Calculated properties

* PtRhF<sub>5</sub> (space group C2/c, monoclinic), face: (1 0 0): r2SCAN, with faces that PET-OMat relaxed and DFT didn't formation energy of a 5 nm particle, from slabs that a learned potential alone relaxed -1.431 eV per atom
* ilmenite NaBiO3 (space group R-3), face: (0 0 1): r2SCAN, with faces that PET-OMat relaxed and DFT didn't formation energy of a 5 nm particle, from slabs that a learned potential alone relaxed -1.214 eV per atom
* YVO<sub>4</sub> (space group I4<sub>1</sub>/amd, tetragonal): r2SCAN, with faces that PET-OMat relaxed and DFT didn't formation energy of a 5 nm particle, from slabs that a learned potential alone relaxed -3.220 eV per atom
* ZrSiS (space group P4/nmm, tetragonal): r2SCAN, with faces that PET-OMat relaxed and DFT didn't formation energy of a 5 nm particle, from slabs that a learned potential alone relaxed -1.242 eV per atom
* KGdO<sub>2</sub> (space group R-3m, rhombohedral): r2SCAN, with faces that PET-OMat relaxed and DFT didn't formation energy of a 5 nm particle, from slabs that a learned potential alone relaxed -2.845 eV per atom
* CaLaS<sub>2</sub>F (space group P4/nmm, tetragonal): r2SCAN, with faces that PET-OMat relaxed and DFT didn't formation energy of a 5 nm particle, from slabs that a learned potential alone relaxed -2.937 eV per atom
* TlGaF<sub>6</sub> (space group R-3, rhombohedral): PBEsol, with faces that PET-OMat relaxed and DFT didn't formation energy of a 5 nm particle, from slabs that a learned potential alone relaxed -2.146 eV per atom
* double perovskite Ba<sub>2</sub>YSbO<sub>6</sub> (space group Fm-3m, cubic): r2SCAN, with faces that PET-OMat relaxed and DFT didn't formation energy of a 5 nm particle, from slabs that a learned potential alone relaxed -2.827 eV per atom
* Y<sub>2</sub>CdO<sub>4</sub> (space group Fd-3m, cubic): r2SCAN, with faces that PET-OMat relaxed and DFT didn't formation energy of a 5 nm particle, from slabs that a learned potential alone relaxed -2.918 eV per atom